| Compound | Space group | Case | Theory | Remark | Substitution energy [eV] |
|---|---|---|---|---|---|
| Ge6Si | P-1 | Ga substituting for Ge (site 1 of 6), 1 in 24 | PET-MAD-S 1.6 (machine-learned potential) | - | -0.21 |
| Sn₂RbAsBr₂ | P-6m2 | selenium-on-bromine substitution, 1 in 8 | PET-OMat-S (machine-learned potential) | - | 0.96 |
| delta-SnAu | - | lead-on-tin substitution, 1 in 16 | PBE | doubtful: it includes the strain energy of another functional's geometry | 0.22 |
| beta-Si3N4 | P63/m | In substituting for Si, 1 in 12 | PBE | - | 5.75 |